Calculated properties

Cs2TeO2F4 (C2/m), Cl substituting for O, 1 in 8 by DFT (LDA) → net spin moment of the cell 1 μB, largest spin moment on one atom 0.220 μB
HgAl2S4 (I-4), neutral Al vacancy (site 1 of 2), 35-atom cell by DFT (r2SCAN) → net spin moment of the cell 3 μB, largest spin moment on one atom 0.467 μB